Cu$_{16}$In$_7$BO$_{32}$ (C2); r2SCAN+U; volume per atom: 10 Å³/atom
WMo3Se8 (P-6m2), Nb on W's site; a hydrogen-like model (on r2SCAN+rVV10's band mass) (remark: a hydrogen-like estimate); defect acceptor level above the valence band edge: 0.09 eV; distance of the deepest charge transition level from the closer band edge: 0.09 eV
Cu4MnSe4 (I-42m), neutral Se vacancy, Se-rich; r2SCAN+rVV10; formation energy: 2.4 eV
famatinite-type Cu$_3$SbSe$_4$ (001); r²SCAN (remark: on (001), O next to Cu, H to Se); H$_2$O dissociation barrier starting from the gas-phase molecule at the r2SCAN level: 1.46 eV; H$_2$O dissociation barrier relative to the adsorbed molecule at the r2SCAN level: 1.86 eV; transition-state (TS) energy for H$_2$O splitting at the r2SCAN level: 1.462 eV; final-state energy for H$_2$O dissociation onto adjacent sites (r2SCAN): 1.42 eV
Hg$_2$Ge$_2$AsP$_3$ (C2); QSGW with the vertex; vertex-corrected QSGW band gap: 0.51 eV; smallest direct gap in vertex-corrected quasiparticle self-consistent GW: 0.51 eV
ScTaRu$_2$ (Fm-3m); r2SCAN+rVV10; net spin moment: 0.0 μ_B/atom
Sc5S7 (C2/m); r2SCAN+rVV10; Wulff shape elongation: 1.02; equilibrium morphology flatness: 1.17; Wulff area ratio A$_{hkl}$/A$_{total}$ for the dominant form: 40 %; weighted surface energy γ̄ (Wulff shape): 0.81 J m-2; formation energy of a 5 nm nanoparticle: -2.060 eV/atom; Wulff shape sphericity Ψ: 0.89
Y$_4$CdS$_2$ (130) (Cmcm); r2SCAN+rVV10; surface formation energy: 1.0 J m-2
ZnMn$_2$Se$_4$ (Fd-3m); r²SCAN; modulus of rigidity (G): 19 GPa; Young's modulus: 51 GPa
Hg3Te2Se (Imm2); r2SCAN+rVV10; modulus of rigidity (G): 13 GPa; Young's modulus: 36 GPa
MgNbFe4 (F-43m), (211) surface; r²SCAN; surface formation energy: 2.2 J m-2
YTaN$_3$ (P2$_1$/c); r²SCAN; ΔH$_f$: -1.4 eV/atom